Calculated properties

- Al2Ga2PAs3 (Cm): DFT-PBEsol calculated density 4.209 g/cm^3, ⟨dNN⟩ 2.411 angstrom, cell length a 13.17 angstrom, b 3.971 angstrom, cell length c 6.880 angstrom, cell angle beta (conventional cell) 100.0 deg